Calculated properties

Cl-passivated Si(111) (one Cl per top-layer Si), recoil ejection of SiCl from the surface, kick 25° from the outward normal at a random open azimuth to the group SiCl as a whole, which has 3 Si-Si bonds to the surface and whose Si lies 2.06 Å below the highest atom, 1.15 nm² cell at 0 K, one trajectory after a recoil of 9.819 eV
functional: r²SCAN molecular dynamics
potential energy gained by the system at time 115.02 fs: 6.48 eV
potential energy gained by the system at time 142.56 fs: 6.88 eV
potential energy gained by the system at time 176.41 fs: 6.98 eV
potential energy gained by the system at time 214.72 fs: 6.92 eV